## Ir2CeB2C (No. 139)
PBEsol results
near-Fermi-level density of states (DOS, window half-width ≈ 0.4 eV): 1.152 states/eV per atom

## ScCu2O4 (C2/c), Y substituting for Sc, 1 in 4
PBEsol results
remark: doubtful: it relaxed to a cell whose proportions differ from the given one's by over 8%
near-Fermi-level density of states (DOS, window half-width ≈ 0.4 eV): 0.406 states/eV per atom
spin polarization near the Fermi level: 26.87 %
cell spin magnetic moment: 3.28 μ_B
largest on-site spin moment: 0.243 μ_B

## Al6Cu2Ir5Co (No. 6)
HSE06 results
near-Fermi-level density of states (DOS, window half-width ≈ 0.4 eV): 0.364 states/eV per atom
spin polarization near the Fermi level: -3.12 %
largest on-site spin moment: 2.050 μ_B

## Al4IrEuSi2 (No. 123), Ni_Ir center, sublattice concentration 1/4
PBEsol results
near-Fermi-level density of states (DOS, window half-width ≈ 0.4 eV): 0.535 states/eV per atom
spin polarization near the Fermi level: 54.15 %
cell spin magnetic moment: 27.23 μ_B
largest on-site spin moment: 6.733 μ_B

## Ru2CsAsP (No. 63)
PBEsol results
near-Fermi-level density of states (DOS, window half-width ≈ 0.4 eV): 0.532 states/eV per atom
Hill-averaged shear modulus G_H: 27.68 GPa
Hill-averaged Young's modulus: 69.03 GPa
Γ-point frequency of the computational cell's topmost phonon branch: 414.0 cm⁻¹
ΔE_mix vs. I4/mmm CsRu2As2 and I4/mmm CsRu2P2: -2.978 meV atom⁻¹
Hill-averaged Poisson ratio: 0.247

## Rh9IrTi2 (No. 123), neutral Rh_Ir center, 48 atoms per supercell
r2SCAN results
near-Fermi-level density of states (DOS, window half-width ≈ 0.4 eV): 0.872 states/eV per atom

## Zn3Cu2Ca (No. 191), Ta_Ca center, sublattice concentration 1/6
r2SCAN+SOC results
near-Fermi-level density of states (DOS, window half-width ≈ 0.4 eV): 0.405 states/eV per atom

## Pt14CoV (No. 123), neutral Vac_Pt center (site 4 of 5), 32 atoms per supercell
BEEF-vdW results
near-Fermi-level density of states (DOS, window half-width ≈ 0.4 eV): 1.213 states/eV per atom
spin polarization near the Fermi level: -10.30 %
cell spin magnetic moment: 6.03 μ_B
largest on-site spin moment: 2.013 μ_B

## NiRhSi2Ge2 (No. 8)
optPBE-vdW results
near-Fermi-level density of states (DOS, window half-width ≈ 0.4 eV): 0.314 states/eV per atom

## Ta2Nb3V2C7 (No. 160), Ge_C center (site 6 of 7), dopant: Ge, 14.3%
BEEF-vdW results
near-Fermi-level density of states (DOS, window half-width ≈ 0.4 eV): 0.474 states/eV per atom

## AlGa2Hf2 (No. 43), neutral Al_Hf center, 30 atoms per supercell
r2SCAN+rVV10 results
near-Fermi-level density of states (DOS, window half-width ≈ 0.4 eV): 0.422 states/eV per atom

## Pd5Au2Cu (I4/mmm), Ag substituting for Pd (next to 4 Au and 8 Pd), 1 in 20
HSE06 results
near-Fermi-level density of states (DOS, window half-width ≈ 0.4 eV): 0.508 states/eV per atom

## eta2-CuAl
BLYP results
near-Fermi-level density of states (DOS, window half-width ≈ 0.4 eV): 0.215 states/eV per atom

## Cr4BC (No. 97)
PBEsol results
near-Fermi-level density of states (DOS, window half-width ≈ 0.4 eV): 0.839 states/eV per atom
ΔE_mix vs. I4/mcm Cr2B and I4/mcm Cr2C: 0.903 meV atom⁻¹

## In2PdHf6 (No. 189), Sn_In center, sublattice concentration 1/6
HSE06 results
near-Fermi-level density of states (DOS, window half-width ≈ 0.4 eV): 0.619 states/eV per atom

## AgPdZr (No. 194)
PBEsol results
near-Fermi-level density of states (DOS, window half-width ≈ 0.4 eV): 0.685 states/eV per atom